First-principles data

At the ωB97M-V/SMD//B3LYP-D4 level, the aqueous cleavage of the Si-O bond of Si(C2H5)(OH)2-OSiH3 (a cluster model of a low-k film or a silane's monolayer) by H3PO4 (3 further explicit waters, etchant at 1 mol/L, associative path) (remark: this method missed its lab check; the change with temperature is unreliable) shows a Gibbs energy of activation at 80 °C taken as the largest increase from the reactants or any preceding minimum of 94.5 kJ mol⁻¹, a log10 of the Eyring rate constant per bond (s⁻¹) at 80 °C and 1 M etchant of -1.1, a Gibbs energy of activation at 160 °C taken as the largest increase from the reactants or any preceding minimum of 111.0 kJ mol⁻¹ and a log10 of the Eyring rate constant per bond (s⁻¹) at 160 °C and 1 M etchant of -0.4.